- GaLaOSe2 in Pca21, no. 29: r2SCAN, quasi-harmonic to first order mean linear thermal expansion at 300 K by r2SCAN 10.4 10⁻⁶/K, mean linear thermal expansion from 300 to 1000 K by r2SCAN 10.9 10⁻⁶/K, mean Grüneisen parameter at 300 K by r2SCAN 0.99, thermal pressure coefficient at 300 K by r2SCAN 1.71 MPa/K
- bismuth(III) sulfate in C2/c, no. 15: r2SCAN, quasi-harmonic to first order mean linear thermal expansion at 300 K by r2SCAN 13.8 10⁻⁶/K, mean Grüneisen parameter at 300 K by r2SCAN 0.75, thermal pressure coefficient at 300 K by r2SCAN 1.43 MPa/K, thermal expansion along a at 300 K by r2SCAN 11.2 10⁻⁶/K, thermal expansion along b at 300 K by r2SCAN 2.8 10⁻⁶/K, thermal expansion along c at 300 K by r2SCAN 26.4 10⁻⁶/K
- SnY3C in Pm-3m, no. 221: r2SCAN, quasi-harmonic to first order mean linear thermal expansion at 300 K by r2SCAN 8.81 10⁻⁶/K, mean linear thermal expansion from 300 to 1000 K by r2SCAN 9.5 10⁻⁶/K, mean Grüneisen parameter at 300 K by r2SCAN 1.38, thermal pressure coefficient at 300 K by r2SCAN 2.26 MPa/K
- AlCu2La2 in C2/c, no. 15: r2SCAN, quasi-harmonic to first order mean linear thermal expansion at 300 K by r2SCAN 12.3 10⁻⁶/K, mean linear thermal expansion from 300 to 1000 K by r2SCAN 12.7 10⁻⁶/K, mean Grüneisen parameter at 300 K by r2SCAN 1.25, thermal pressure coefficient at 300 K by r2SCAN 2.27 MPa/K
- B27 titanium monosilicide: r2SCAN, quasi-harmonic to first order mean linear thermal expansion at 300 K by r2SCAN 8.0 10⁻⁶/K, mean linear thermal expansion from 300 to 1000 K by r2SCAN 9.16 10⁻⁶/K, mean Grüneisen parameter at 300 K by r2SCAN 1.52, thermal pressure coefficient at 300 K by r2SCAN 3.61 MPa/K; vs experiment: linear thermal expansion coefficient 8.8 10⁻⁶/K (293 to 643 K)
- Hf8GeSi7 in P-1, no. 2: r2SCAN, quasi-harmonic to first order mean linear thermal expansion at 300 K by r2SCAN 7.7 10⁻⁶/K, mean linear thermal expansion from 300 to 1000 K by r2SCAN 8.36 10⁻⁶/K, mean Grüneisen parameter at 300 K by r2SCAN 1.63, thermal pressure coefficient at 300 K by r2SCAN 3.55 MPa/K
- WC-type tantalum nitride: r2SCAN, quasi-harmonic to first order mean linear thermal expansion at 300 K by r2SCAN 4.2 10⁻⁶/K, mean linear thermal expansion from 300 to 1000 K by r2SCAN 5.24 10⁻⁶/K, mean Grüneisen parameter at 300 K by r2SCAN 1.57, thermal pressure coefficient at 300 K by r2SCAN 4.49 MPa/K; vs experiment: TaN (phase not stated): linear thermal expansion coefficient 3.6 10⁻⁶/K (300 to 973 K)
- ZnMg2S3 in Cmc21, no. 36: r2SCAN+rVV10, quasi-harmonic to first order mean linear thermal expansion at 300 K by r2SCAN 5.4 10⁻⁶/K, mean linear thermal expansion from 300 to 1000 K by r2SCAN 6.5 10⁻⁶/K, mean Grüneisen parameter at 300 K by r2SCAN 0.63, thermal pressure coefficient at 300 K by r2SCAN 1.07 MPa/K
- CoFeSi2 in P21, no. 4: r2SCAN, quasi-harmonic to first order mean linear thermal expansion at 300 K by r2SCAN 8.8 10⁻⁶/K, mean linear thermal expansion from 300 to 1000 K by r2SCAN 10.12 10⁻⁶/K, mean Grüneisen parameter at 300 K by r2SCAN 1.82, thermal pressure coefficient at 300 K by r2SCAN 5.89 MPa/K
- thorium(IV) nitride in R-3m, no. 166: r2SCAN, quasi-harmonic to first order mean linear thermal expansion at 300 K by r2SCAN 8.1 10⁻⁶/K, mean linear thermal expansion from 300 to 1000 K by r2SCAN 8.8 10⁻⁶/K, mean Grüneisen parameter at 300 K by r2SCAN 1.71, thermal pressure coefficient at 300 K by r2SCAN 3.50 MPa/K
- Al2Ni6Y3 in Im-3m, no. 229: r2SCAN, quasi-harmonic to first order mean linear thermal expansion at 300 K by r2SCAN 11.86 10⁻⁶/K, mean linear thermal expansion from 300 to 1000 K by r2SCAN 12.5 10⁻⁶/K, mean Grüneisen parameter at 300 K by r2SCAN 1.56, thermal pressure coefficient at 300 K by r2SCAN 3.82 MPa/K
- Al3Ni4Ta in R-3m, no. 166: r2SCAN, quasi-harmonic to first order mean linear thermal expansion at 300 K by r2SCAN 10.58 10⁻⁶/K, mean linear thermal expansion from 300 to 1000 K by r2SCAN 11.3 10⁻⁶/K, mean Grüneisen parameter at 300 K by r2SCAN 1.90, thermal pressure coefficient at 300 K by r2SCAN 5.83 MPa/K
- Ruddlesden-Popper ZrBa2O4: r2SCAN, quasi-harmonic to first order mean linear thermal expansion at 300 K by r2SCAN 10.3 10⁻⁶/K, mean linear thermal expansion from 300 to 1000 K by r2SCAN 11.1 10⁻⁶/K, mean Grüneisen parameter at 300 K by r2SCAN 1.68, thermal pressure coefficient at 300 K by r2SCAN 3.52 MPa/K
- chalcopyrite magnesium silicon arsenide: r2SCAN, quasi-harmonic to first order mean linear thermal expansion at 300 K by r2SCAN 5.0 10⁻⁶/K, mean linear thermal expansion from 300 to 1000 K by r2SCAN 5.8 10⁻⁶/K, mean Grüneisen parameter at 300 K by r2SCAN 0.61, thermal pressure coefficient at 300 K by r2SCAN 0.95 MPa/K, thermal expansion along a at 300 K by r2SCAN 8.9 10⁻⁶/K, thermal expansion along b at 300 K by r2SCAN 8.9 10⁻⁶/K
- perovskite gadolinium scandate: r2SCAN, quasi-harmonic to first order mean linear thermal expansion at 300 K by r2SCAN 7.6 10⁻⁶/K, mean linear thermal expansion from 300 to 1000 K by r2SCAN 8.87 10⁻⁶/K, mean Grüneisen parameter at 300 K by r2SCAN 1.49, thermal pressure coefficient at 300 K by r2SCAN 3.92 MPa/K; vs experiment: linear thermal expansion coefficient 10.9 10⁻⁶/K (orthorhombic perovskite, single crystal)
- Ni3Gd in R-3m, no. 166: r2SCAN, quasi-harmonic to first order mean linear thermal expansion at 300 K by r2SCAN 11.18 10⁻⁶/K, mean linear thermal expansion from 300 to 1000 K by r2SCAN 11.8 10⁻⁶/K, mean Grüneisen parameter at 300 K by r2SCAN 1.63, thermal pressure coefficient at 300 K by r2SCAN 4.57 MPa/K
- B2AsP in P-4m2, no. 115: r2SCAN, quasi-harmonic to first order mean linear thermal expansion at 300 K by r2SCAN 3.7 10⁻⁶/K, mean linear thermal expansion from 300 to 1000 K by r2SCAN 5.5 10⁻⁶/K, mean Grüneisen parameter at 300 K by r2SCAN 0.80, thermal pressure coefficient at 300 K by r2SCAN 1.67 MPa/K
- Co4Hf3Si4 in Immm, no. 71: r2SCAN, quasi-harmonic to first order mean linear thermal expansion at 300 K by r2SCAN 8.0 10⁻⁶/K, mean linear thermal expansion from 300 to 1000 K by r2SCAN 8.6 10⁻⁶/K, mean Grüneisen parameter at 300 K by r2SCAN 1.56, thermal pressure coefficient at 300 K by r2SCAN 4.20 MPa/K
- ErNiRh2B in P4/mmm: r2SCAN, quasi-harmonic to first order mean linear thermal expansion at 300 K by r2SCAN 8.4 10⁻⁶/K, mean linear thermal expansion from 300 to 1000 K by r2SCAN 9.2 10⁻⁶/K, mean Grüneisen parameter at 300 K by r2SCAN 1.79, thermal pressure coefficient at 300 K by r2SCAN 4.75 MPa/K
- KLi3PbO4 in P-1: r2SCAN, quasi-harmonic to first order mean linear thermal expansion at 300 K by r2SCAN 17.9 10⁻⁶/K, mean Grüneisen parameter at 300 K by r2SCAN 1.27, thermal pressure coefficient at 300 K by r2SCAN 3.34 MPa/K
- Y2CdN in Cmcm: r2SCAN, quasi-harmonic to first order mean linear thermal expansion at 300 K by r2SCAN 11.15 10⁻⁶/K, mean linear thermal expansion from 300 to 1000 K by r2SCAN 12.0 10⁻⁶/K, mean Grüneisen parameter at 300 K by r2SCAN 1.48, thermal pressure coefficient at 300 K by r2SCAN 2.81 MPa/K
- HfCa2O4 in Pbca, no. 61: r2SCAN, quasi-harmonic to first order mean linear thermal expansion at 300 K by r2SCAN 7.4 10⁻⁶/K, mean linear thermal expansion from 300 to 1000 K by r2SCAN 8.7 10⁻⁶/K, mean Grüneisen parameter at 300 K by r2SCAN 1.22, thermal pressure coefficient at 300 K by r2SCAN 2.98 MPa/K
- Co7Fe in Im-3m, no. 229: r2SCAN, quasi-harmonic to first order mean linear thermal expansion at 300 K by r2SCAN 7.83 10⁻⁶/K, mean linear thermal expansion from 300 to 1000 K by r2SCAN 8.5 10⁻⁶/K, mean Grüneisen parameter at 300 K by r2SCAN 1.38, thermal pressure coefficient at 300 K by r2SCAN 4.84 MPa/K
- nickel germanate in Fd-3m, no. 227: r2SCAN, quasi-harmonic to first order mean linear thermal expansion at 300 K by r2SCAN 5.9 10⁻⁶/K, mean linear thermal expansion from 300 to 1000 K by r2SCAN 7.5 10⁻⁶/K, mean Grüneisen parameter at 300 K by r2SCAN 1.18, thermal pressure coefficient at 300 K by r2SCAN 3.65 MPa/K
- Sn3Al2Y2 in C2/m, no. 12: r2SCAN, quasi-harmonic to first order mean linear thermal expansion at 300 K by r2SCAN 11.68 10⁻⁶/K, mean linear thermal expansion from 300 to 1000 K by r2SCAN 12.0 10⁻⁶/K, mean Grüneisen parameter at 300 K by r2SCAN 1.76, thermal pressure coefficient at 300 K by r2SCAN 2.76 MPa/K
- SnNiCu2O4 in P2/m, no. 10: r2SCAN, quasi-harmonic to first order mean linear thermal expansion at 300 K by r2SCAN 5.7 10⁻⁶/K, mean linear thermal expansion from 300 to 1000 K by r2SCAN 7.1 10⁻⁶/K, mean Grüneisen parameter at 300 K by r2SCAN 0.86, thermal pressure coefficient at 300 K by r2SCAN 2.31 MPa/K
- Ir3Ge7 in Im-3m, no. 229: r2SCAN, quasi-harmonic to first order mean linear thermal expansion at 300 K by r2SCAN 9.4 10⁻⁶/K, mean linear thermal expansion from 300 to 1000 K by r2SCAN 10.0 10⁻⁶/K, mean Grüneisen parameter at 300 K by r2SCAN 1.89, thermal pressure coefficient at 300 K by r2SCAN 4.47 MPa/K
- Mn3YBa2O7 in Pmmm, no. 47: r2SCAN, quasi-harmonic to first order mean linear thermal expansion at 300 K by r2SCAN 12.5 10⁻⁶/K, mean linear thermal expansion from 300 to 1000 K by r2SCAN 13.9 10⁻⁶/K, mean Grüneisen parameter at 300 K by r2SCAN 1.80, thermal pressure coefficient at 300 K by r2SCAN 4.63 MPa/K
- AlNi2Ca in Pmma, no. 51: r2SCAN, quasi-harmonic to first order mean linear thermal expansion at 300 K by r2SCAN 13.66 10⁻⁶/K, mean linear thermal expansion from 300 to 1000 K by r2SCAN 14.5 10⁻⁶/K, mean Grüneisen parameter at 300 K by r2SCAN 1.17, thermal pressure coefficient at 300 K by r2SCAN 2.70 MPa/K
- AlCu2S3 in Cc, no. 9: r2SCAN, quasi-harmonic to first order mean linear thermal expansion at 300 K by r2SCAN 7.9 10⁻⁶/K, mean linear thermal expansion from 300 to 1000 K by r2SCAN 9.1 10⁻⁶/K, mean Grüneisen parameter at 300 K by r2SCAN 0.974, thermal pressure coefficient at 300 K by r2SCAN 1.99 MPa/K
- magnesium sulfide in F-43m, no. 216: r2SCAN+rVV10, quasi-harmonic to first order mean linear thermal expansion at 300 K by r2SCAN 5.1 10⁻⁶/K, mean linear thermal expansion from 300 to 1000 K by r2SCAN 6.3 10⁻⁶/K, mean Grüneisen parameter at 300 K by r2SCAN 0.58, thermal pressure coefficient at 300 K by r2SCAN 0.92 MPa/K; vs experiment: MgS (cubic, Fm-3m): linear thermal expansion coefficient 14.6 10⁻⁶/K
- Li4PbO4 in Cmcm: r2SCAN, quasi-harmonic to first order mean linear thermal expansion at 300 K by r2SCAN 15.1 10⁻⁶/K, mean linear thermal expansion from 300 to 1000 K by r2SCAN 19.0 10⁻⁶/K, mean Grüneisen parameter at 300 K by r2SCAN 1.08, thermal pressure coefficient at 300 K by r2SCAN 3.03 MPa/K